Computed values

| crystal | symmetry | method | result |
|---|---|---|---|
| trigonal Ta6CN | P-31c, no. 163 | r2SCAN | absorption cross section per particle volume (C_abs/V) for a small sphere immersed in water, 400 to 700 nm 11 μm²/μm³; absorption cross section per particle volume (C_abs/V) for a small sphere immersed in water, 700 to 1350 nm 4.6 μm²/μm³ |
| Tl2U2Se5 | Cmce | r2SCAN+rVV10 | m_e*[001] 2.9 m_0; electron effective mass along the b axis 3.2 m_0 |
| monoclinic Sc3MgN | P2_1/m, no. 11 | r2SCAN | shortest Sc–N bond length 2.22 angstrom; minimum Sc–Sc interatomic distance 3.05 angstrom; minimum Mg–Mg interatomic distance 3.20 angstrom |
| monoclinic Pd2AgS | P2_1/c, no. 14 | r2SCAN | electronic density of states at the Fermi level N(E_F) 0.52 per eV per atom |
| orthorhombic Ni2ZrGe | Cmcm, no. 63 | r2SCAN | electric field gradient V_zz at Ni -2.14 ×10²¹ V/m²; EFG asymmetry parameter η at the Ni site 0.37; unsigned quadrupole coupling constant (QCC) of Ni 8.40 MHz; highest zero-field quadrupole resonance frequency of the Ni nuclei 4.29 MHz; electric field gradient V_zz at Zr -3.38 ×10²¹ V/m²; EFG asymmetry parameter η at the Zr site 0.87 |
| tetragonal RuIrO4 | I4_1md, no. 109 | r2SCAN | electronic density of states at the Fermi level N(E_F) 0.23 per eV per atom |
| Ca2Zn5Ge3 | Ibam | r2SCAN | mean atomic volume 18.6 A^3/atom |
| monoclinic SrCuCoF6 | C2, no. 5 | r2SCAN+U | Cu 3d PDOS per atom integrated over occupied states 9.1; centre of gravity of the occupied Cu 3d states with respect to the top of the valence band -2.02 eV; Co 3d PDOS per atom integrated over occupied states 7.1; centre of gravity of the occupied Co 3d states with respect to the top of the valence band -2.33 eV; F 2p PDOS per atom integrated over occupied states 5.7; centre of gravity of the occupied F 2p states with respect to the top of the valence band -4.13 eV |
| orthorhombic Sn2OClF | Cmme, no. 67 | r2SCAN | conduction-band density-of-states effective mass 0.36 m_0; effective conduction band density of states (300 K) 5.4e+18 cm^-3; energy difference between the first and second conduction bands 0.62 eV; hole effective mass m_p* 1.5 m_0; density of states effective mass of holes 4.8 m_0; effective density of states in the valence band at room temperature 2.7e+20 cm^-3 |
| tetragonal FeAl3Si2 | I4cm, no. 108 | r2SCAN | Im ε_inter at ħω = 3 eV 30; Im ε_inter at ħω = 5 eV 16 |
| tetragonal Ca2MgSnN | P4/mmm, no. 123 | r2SCAN | unsigned quadrupole coupling constant (QCC) of Mg 27.1 MHz; highest zero-field quadrupole resonance frequency of the Mg nuclei 8.13 MHz; electric field gradient V_zz at Sn 18.7 ×10²¹ V/m²; EFG asymmetry parameter η at the Sn site 0.00; electric field gradient V_zz at N 1.34 ×10²¹ V/m²; EFG asymmetry parameter η at the N site 0.00 |
| monoclinic Ag3PuF8 | C2/m, no. 12 | r2SCAN+U | μ_Pu 3.56 Bohr magnetons |
| Ca2Ti6O11N2 | Cm | r2SCAN | electron effective mass 1.90 m_0 |
| orthorhombic Ag7S2BrCl2 | Imm2, no. 44 | r2SCAN | formation enthalpy -0.29 eV per atom |
| orthorhombic Sr3SnSe4 | Pmm2, no. 25 | r2SCAN+rVV10 | conduction-band density-of-states effective mass 0.63 m_0; effective conduction band density of states (300 K) 1.3e+19 cm^-3; energy difference between the first and second conduction bands 1.18 eV; hole effective mass m_p* 0.31 m_0; density of states effective mass of holes 0.63 m_0; effective density of states in the valence band at room temperature 1.3e+19 cm^-3 |
| tetragonal MgFeVO4 | P4_1, no. 76 | r2SCAN+U shifted to the HSE06 gap | refractive index extrapolated to infinite wavelength 2.17; electronic dielectric constant 4.71; refractive index at a wavelength of 589 nm 2.65; long-wavelength birefringence 0.036; double refraction for 589 nm light 0.091; direct absorption onset at α = 1 μm⁻¹ 2.06 eV |
| monoclinic Ni6(P3O10)(P2O7)2 | P2_1/m, no. 11 | r2SCAN+U | average QTAIM atomic volume of Ni 9.3 Å^3; average QTAIM atomic volume of P 2.8 Å^3; average QTAIM atomic volume of O 13.8 Å^3 |
| monoclinic GeNb2Se4 | P2_1/c, no. 14 | r2SCAN with spin–orbit coupling | SOC-induced valence-band spin splitting 0.00 meV; k-linear spin-splitting coefficient of the valence band 0.00 eV Å; spin-splitting energy ΔE (CB) 0.00 meV; SOC-induced spin-splitting parameter α (conduction band) 0.00 eV Å |
| tetragonal Ni2RhSb | P4/mmm, no. 123 | r2SCAN | calculated E_g (with SOC) 0.00 eV |
| monoclinic Ho2Si4CN6 | P2_1/c, no. 14 | r2SCAN | bulk-to-shear modulus ratio 1.65; longitudinal sound velocity 7.44 km/s; v_t 4.30 km/s; Debye velocity 4.78 km/s; θ_D 629 K; minimum lattice contribution to the thermal conductivity 1.7 W/m-K |
| SrCa(CO3)2 | Pmc21 | r2SCAN | incompressibility 76 GPa |
| monoclinic TlCo2Br6 | C2/c, no. 15 | r2SCAN+U+rVV10 | electric field gradient V_zz at Tl -7.25 ×10²¹ V/m²; EFG asymmetry parameter η at the Tl site 0.08; electric field gradient V_zz at Co 0.55 ×10²¹ V/m²; EFG asymmetry parameter η at the Co site 0.58; unsigned quadrupole coupling constant (QCC) of Co 5.55 MHz; highest zero-field quadrupole resonance frequency of the Co nuclei 1.15 MHz |
| monoclinic W2Pd3Pt4 | C2/m, no. 12 | r2SCAN | real part of the dielectric function at 633 nm 13; absorptive part ε_2 of the complex permittivity for 633 nm light 35 |
| triclinic C15H11NO3S | P-1, no. 2 | r2SCAN+rVV10 | formation enthalpy -0.15 eV per atom |
| tetragonal AgAuZn2 | P4/mmm, no. 123 | r2SCAN | silver 4d density of states at the Fermi energy per eV per silver atom 0.035; gold 5d density of states at the Fermi energy per eV per gold atom 0.055; zinc 3d density of states at the Fermi energy per eV per zinc atom 0.004 |
| Co3Ni2Rh | Fddd | r2SCAN | minimum Ni–Ni interatomic distance 2.45 angstrom; shortest Co–Ni bond length 2.49 angstrom; minimum Co–Co interatomic distance 2.50 angstrom; shortest Co–Rh bond length 2.50 angstrom |
| trigonal YMgRh2Si2 | P-3m1, no. 164 | r2SCAN | real part of the dielectric function at 633 nm 3.6; absorptive part ε_2 of the complex permittivity for 633 nm light 12 |
| monoclinic K2Sr3I8 | C2/m, no. 12 | r2SCAN+rVV10 | K 3p PDOS per atom integrated over occupied states 6.0; centre of gravity of the occupied K 3p states with respect to the top of the valence band -12.53 eV; I 5p PDOS per atom integrated over occupied states 5.7; centre of gravity of the occupied I 5p states with respect to the top of the valence band -0.89 eV |
| tetragonal ScPt4ZnGa2 | P4/mmm, no. 123 | r2SCAN | worst-axis ρ_0λ 80.1 ×10⁻¹⁶ Ω m² |
| Ca2SbO2Se2 | C2/m | r2SCAN | formation enthalpy -1.92 eV per atom |
| tetragonal SrAu2Zn2 | I4/mmm, no. 139 | r2SCAN | average QTAIM atomic volume of Sr 19.0 Å^3; average QTAIM atomic volume of Au 28.0 Å^3; average QTAIM atomic volume of Zn 15.8 Å^3 |
| Hf4SiC2Sb | P-6m2 | r2SCAN | formation enthalpy -0.82 eV per atom |